Calculated properties

Within r²SCAN, Ti₃Mo₂Si₃ [Amm2] is found to have a heat of formation of -0.62 eV per atom.
the (100) LaGa surface [C2/m] was studied in r²SCAN+rVV10, where its WF equals 2.66 eV.
TiNb7Si8O32 [I-42m] was studied in HSE, where its ρ_calc equals 4.72 g/cm^3 and its energy relative to the most stable decomposition products equals 108 meV atom⁻¹.
As on In's site in In7AlAs8 [F-43m] was studied in the study of a defect in DD-RSH-CAM (with r²SCAN+rVV10's lattice and size correction), where its depth of the deepest CTL from the closest band edge (DD-RSH-CAM functional) equals 0.28 eV.
Mg(ClO₄)₂·2H₂O [C2/m] was studied in r²SCAN+rVV10, where its calculated band gap E_g equals 6.45 eV.
KAgO [I4/mmm] was studied in r²SCAN, where its magnetic moment equals 0.00 μB/atom.
K₃TaTe₂Se₂ [Fmm2] was studied in r²SCAN+rVV10, where its bulk modulus equals 17 GPa.
The (201) surface of UB4 [P4/mbm] was studied in r²SCAN+rVV10, where its specific surface energy equals 2.51 J m-2.